Calculated properties

At the LAK with a full core hole on r2SCAN geometries level, an O atom (neighbours In at 2.09 Å (which has 5 O), In at 2.13 Å (4 O), Zn at 2.17 Å (4 O), In at 2.39 Å (5 O); 1.39 Å from the defect) at an O vacancy (charge +2; the missing O was bonded to 4 In; nearest metals In at 2.1 Å, In at 2.4 Å, In at 2.6 Å, In at 2.6 Å and Zn at 3.4 Å) in amorphous oxide with a metal composition of In:Ga:Zn = 10:1:1 (1 eV broadening, energies calibrated against the measured ZnO peak) (remark: such values missed their lab check; a learned potential made the glass) shows a photon energy at which the O K-edge absorption cross section first reaches 0.25 Mb of 531.59 eV, an E_centroid (O K-edge XAS, 528–548 eV) of 537.91 eV, an oxygen K-edge absorption peak energy (1st of 3 peaks) of 532.9 eV, a position of the 2nd of 3 oxygen K-edge absorption peaks of 537.7 eV and an energy of the 3rd of 3 peaks in the O K-edge XAS spectrum of 542.8 eV.

According to LAK with a full core hole on r2SCAN geometries, an O atom (neighbours Ga at 1.96 Å (which has 5 O), Zn at 2.00 Å (4 O), In at 2.03 Å (5 O)) in reduced-density amorphous InGaZnO₄ (ρ = 5.24 g cm⁻³) (pristine, quenched model 2, 1 eV broadening, energies calibrated against the measured ZnO peak) (remark: such values missed their lab check; a learned potential made the glass) has a photon energy at which the O K-edge absorption cross section first reaches 0.25 Mb of 530.49 eV, an E_centroid (O K-edge XAS, 528–548 eV) of 538.65 eV, an oxygen K-edge absorption peak energy (1st of 3 peaks) of 534.2 eV, a position of the 2nd of 3 oxygen K-edge absorption peaks of 538.6 eV and an energy of the 3rd of 3 peaks in the O K-edge XAS spectrum of 540.1 eV.

According to LAK with a full core hole on r2SCAN geometries, an O atom (neighbours Ga at 1.78 Å (which has 4 O), Zn at 1.91 Å (4 O), In at 2.08 Å (6 O)) in amorphous oxide with a metal composition of In:Ga:Zn = 1:3:6 (pristine, quenched model 2, 1 eV broadening, energies calibrated against the measured ZnO peak) (remark: such values missed their lab check; a learned potential made the glass) has a photon energy at which the O K-edge absorption cross section first reaches 0.25 Mb of 531.99 eV, an E_centroid (O K-edge XAS, 528–548 eV) of 538.67 eV, an oxygen K-edge absorption peak energy (1st of 3 peaks) of 533.7 eV, a position of the 2nd of 3 oxygen K-edge absorption peaks of 536.5 eV and an energy of the 3rd of 3 peaks in the O K-edge XAS spectrum of 541.0 eV.

According to r2SCAN with half a core hole, an O atom (neighbours Ga at 1.91 Å (which has 4 O), Ga at 1.95 Å (5 O), Zn at 2.20 Å (5 O), In at 2.33 Å (6 O)) in amorphous oxide with a metal composition of In:Ga:Zn = 1:3:2 (pristine, quenched model 1, 1 eV broadening, energies calibrated against the measured ZnO peak) (remark: such values missed their lab check; a learned potential made the glass) has a photon energy at which the O K-edge absorption cross section first reaches 0.25 Mb of 532.31 eV, an E_centroid (O K-edge XAS, 528–548 eV) of 538.64 eV, an oxygen K-edge absorption peak energy (1st of 4 peaks) of 534.7 eV, a position of the 2nd of 4 oxygen K-edge absorption peaks of 537.1 eV, an energy of the 3rd of 4 peaks in the O K-edge XAS spectrum of 539.8 eV and an O K-edge XANES peak energy (peak 4 of 4) of 545.6 eV.